O4TeZn in P2/c
functional: EV93
average ε∞: 4.447
direction-averaged n(0): 2.109

BeCdGeS4 in I-4
functional: r²SCAN
average ε∞: 5.605
direction-averaged n(0): 2.368
extraordinary minus ordinary refractive index: -0.031

InN6Sc2Y3 in C2/m, +2.4% axial strain in the [010] direction
functional: GGA-PBEsol
remark: doubtful
average ε∞: 10.37
direction-averaged n(0): 3.220

Zn2AsN3 in Cmc21
functional: r²SCAN
average ε∞: 5.756
direction-averaged n(0): 2.399

Sr3CaN2F2 in R-3m
functional: GGA-PBEsol
average ε∞: 4.689
direction-averaged n(0): 2.165

ZnSnSeO6 in P312
functional: LDA
remark: doubtful
average ε∞: 4.716
direction-averaged n(0): 2.172

Ge2SbScSe5 in Cm
functional: GGA-PBEsol
remark: doubtful
average ε∞: 27.20
direction-averaged n(0): 5.215

AlCsGaRbS4 in C2
functional: GGA-PBEsol
average ε∞: 3.750
direction-averaged n(0): 1.936

lanthanum fluoroselenide in P4/nmm, with the lattice vectors of YSeF
functional: r²SCAN
remark: doubtful
average ε∞: 6.327
direction-averaged n(0): 2.515

BaS4Sr3 in Cmmm
functional: r2SCAN+D4
average ε∞: 4.316
direction-averaged n(0): 2.077

Ba3HfO9Ti2 in P-3m1
functional: LDA
average ε∞: 5.993
direction-averaged n(0): 2.448
extraordinary minus ordinary refractive index: -0.010

CsKIn2Cl6 in R3
functional: r²SCAN
average ε∞: 3.292
direction-averaged n(0): 1.815

Ag2Al2SSe3 in C2, +2.4% axial strain in the [100] direction
functional: GGA-PBEsol
remark: doubtful
average ε∞: 7.088
direction-averaged n(0): 2.662

SrCaSF2 in I4mm, 1 + 1 superlattice
functional: r2SCAN+D4
average ε∞: 3.514
direction-averaged n(0): 1.874
extraordinary minus ordinary refractive index: -0.135

Ba2Sr2Bi2O in I4/mmm
functional: GGA-PBEsol
remark: doubtful
average ε∞: 11.10
direction-averaged n(0): 3.331

Ga4S4SeTe in Imm2
functional: GGA-PBEsol
average ε∞: 6.168
average κL at 300 K: 2.720 W m⁻¹ K⁻¹
mean phonon thermal conductivity κph at 300 K, excluding phonon-isotope scattering: 2.751 W m⁻¹ K⁻¹
direction-averaged n(0): 2.483

hafnium zirconate in Pc
functional: r2SCAN+D3(BJ)-ATM
average ε∞: 4.871
direction-averaged n(0): 2.207

Mg3SSeTe2Zn in Pm
functional: r²SCAN
average ε∞: 5.114
direction-averaged n(0): 2.261

As3GePSiZn2 in P1
functional: r²SCAN
average ε∞: 11.52
direction-averaged n(0): 3.394

tribarium tungstate in R-3
functional: GGA-PBEsol
average ε∞: 4.187
direction-averaged n(0): 2.046
extraordinary minus ordinary refractive index: -0.050

CsRbPb2STe2 in Cm
functional: GGA-PBEsol
remark: doubtful
average ε∞: 7.029
direction-averaged n(0): 2.651

GaInN4ScY in Pm
functional: LDA
average ε∞: 7.093
direction-averaged n(0): 2.663

LiO2Ta in P63/mmc
functional: GGA-PBEsol
average ε∞: 7.719
average κL at 300 K: 27.08 W m⁻¹ K⁻¹
κL perpendicular to c at 300 K: 37.10 W m⁻¹ K⁻¹
phonon thermal conductivity along the c-axis at 300 K: 7.049 W m⁻¹ K⁻¹
mean phonon thermal conductivity κph at 300 K, excluding phonon-isotope scattering: 27.22 W m⁻¹ K⁻¹
direction-averaged n(0): 2.778

BrCl3Cs2I2Pb2 in Amm2
functional: r²SCAN
average ε∞: 4.158
direction-averaged n(0): 2.039